{"compound": "LaHfPd6", "space_group": "No. 123", "system": "neutral Pd vacancy (VPd)", "method": "r²SCAN", "total magnetic moment change ΔM upon vacancy formation [μB]": 0.00}
{"compound": "ScZr2N3", "space_group": "No. 71", "system": "neutral N vacancy (VN)", "method": "r²SCAN", "total magnetic moment change ΔM upon vacancy formation [μB]": 0.00}
{"compound": "VCr2C2", "space_group": "No. 63", "system": "neutral C vacancy (Vac_C)", "method": "r²SCAN", "total magnetic moment change ΔM upon vacancy formation [μB]": 0.01}
{"compound": "BaAu2", "space_group": "P6/mmm", "system": "neutral Au vacancy", "method": "r²SCAN", "total magnetic moment change ΔM upon vacancy formation [μB]": 0.00}
{"compound": "CaGaN", "space_group": "No. 129", "system": "neutral N vacancy (VN)", "method": "r²SCAN", "total magnetic moment change ΔM upon vacancy formation [μB]": 0.00}
{"compound": "MnP4O11", "space_group": "No. 2", "system": "neutral O vacancy (VO)", "method": "r²SCAN+U", "total magnetic moment change ΔM upon vacancy formation [μB]": 0.00}
{"compound": "Na3AgS2", "space_group": "No. 72", "system": "neutral S vacancy (VS)", "method": "r²SCAN", "total magnetic moment change ΔM upon vacancy formation [μB]": 0.00}
{"compound": "ZnBeO2", "space_group": "No. 122", "system": "neutral O vacancy (VO)", "method": "HSE", "total magnetic moment change ΔM upon vacancy formation [μB]": 0.00}
{"compound": "CuCdGaS3", "space_group": "No. 20", "system": "neutral S vacancy (VS)", "method": "r²SCAN", "total magnetic moment change ΔM upon vacancy formation [μB]": 0.00}
{"compound": "RhSn6Ir3S6", "space_group": "No. 148", "system": "neutral S vacancy (VS)", "method": "r²SCAN", "total magnetic moment change ΔM upon vacancy formation [μB]": 0.00}
{"compound": "Ti2AlN", "space_group": "No. 194", "system": "neutral N vacancy (VN)", "method": "r²SCAN", "total magnetic moment change ΔM upon vacancy formation [μB]": 0.00}
{"compound": "ScTi4N6", "space_group": "No. 63", "system": "neutral N vacancy (VN)", "method": "r²SCAN", "total magnetic moment change ΔM upon vacancy formation [μB]": 0.00}
{"compound": "ordered In0.5Al0.5Te", "space_group": "No. 140", "system": "neutral In vacancy (VIn)", "method": "r²SCAN+rVV10", "total magnetic moment change ΔM upon vacancy formation [μB]": 0.00}
{"compound": "Ba2N", "space_group": "No. 166", "system": "neutral N vacancy (VN)", "method": "r²SCAN", "total magnetic moment change ΔM upon vacancy formation [μB]": 0.00}
{"compound": "ScGaO3", "space_group": "P63cm", "system": "neutral O vacancy", "method": "r²SCAN", "total magnetic moment change ΔM upon vacancy formation [μB]": 0.00}
{"compound": "Mn6Co5Ga", "space_group": "Cmmm", "system": "neutral Co vacancy", "method": "r²SCAN", "total magnetic moment change ΔM upon vacancy formation [μB]": 0.30}
{"compound": "ThFeAsN", "space_group": "No. 129", "system": "neutral N vacancy (VN)", "method": "r²SCAN", "total magnetic moment change ΔM upon vacancy formation [μB]": 0.63}
{"compound": "Sr3Au4Ga4", "space_group": "No. 71", "system": "neutral Sr vacancy (VSr)", "method": "r²SCAN", "total magnetic moment change ΔM upon vacancy formation [μB]": 0.00}
{"compound": "Ba2SnTe3", "space_group": "No. 164", "system": "neutral Ba vacancy (VBa)", "method": "r²SCAN+rVV10", "total magnetic moment change ΔM upon vacancy formation [μB]": 0.00}
{"compound": "Cu9Ta16O48", "space_group": "No. 69", "system": "neutral O vacancy (VO)", "method": "r²SCAN", "total magnetic moment change ΔM upon vacancy formation [μB]": -2}
{"compound": "Cd4Te2SeS", "space_group": "I-4", "system": "neutral Cd vacancy", "method": "r²SCAN+rVV10", "total magnetic moment change ΔM upon vacancy formation [μB]": 0.00}
{"compound": "RbHfTiN3", "space_group": "Cmcm", "system": "neutral N vacancy", "method": "r²SCAN", "total magnetic moment change ΔM upon vacancy formation [μB]": 0.00}
{"compound": "PtGeS", "space_group": "No. 29", "system": "neutral S vacancy (VS)", "method": "r²SCAN", "total magnetic moment change ΔM upon vacancy formation [μB]": 0.00}
{"compound": "ScIn3S6", "space_group": "No. 141", "system": "neutral S vacancy (VS)", "method": "r²SCAN", "total magnetic moment change ΔM upon vacancy formation [μB]": 0.00}
{"compound": "InSiSe3", "space_group": "No. 162", "system": "neutral Se vacancy (VSe)", "method": "HSE06+D3", "total magnetic moment change ΔM upon vacancy formation [μB]": 0.00}
{"compound": "Cu2CdSiTeSe3", "space_group": "No. 8", "system": "neutral Cu vacancy (VCu)", "method": "r²SCAN", "total magnetic moment change ΔM upon vacancy formation [μB]": 0.00}
{"compound": "K5AuCl4", "space_group": "No. 12", "system": "neutral Cl vacancy (VCl)", "method": "r²SCAN+rVV10", "total magnetic moment change ΔM upon vacancy formation [μB]": 1}
{"compound": "MgCoP4O12", "space_group": "No. 15", "system": "neutral O vacancy (VO)", "method": "r²SCAN+U", "total magnetic moment change ΔM upon vacancy formation [μB]": 0.00}
{"compound": "LaAsTe", "space_group": "No. 62", "system": "neutral Te vacancy (VTe)", "method": "r²SCAN", "total magnetic moment change ΔM upon vacancy formation [μB]": 0.00}
{"compound": "Cd2SiTe4", "space_group": "No. 121", "system": "neutral Te vacancy (VTe)", "method": "r²SCAN", "total magnetic moment change ΔM upon vacancy formation [μB]": 0.00}
{"compound": "pyrophanite (MnTiO3)", "system": "neutral O vacancy (VO)", "method": "r²SCAN", "total magnetic moment change ΔM upon vacancy formation [μB]": 0.00}
{"compound": "Ca2Pt2Ge", "space_group": "No. 15", "system": "neutral Ca vacancy (VCa)", "method": "DFT-LDA", "total magnetic moment change ΔM upon vacancy formation [μB]": 0.00}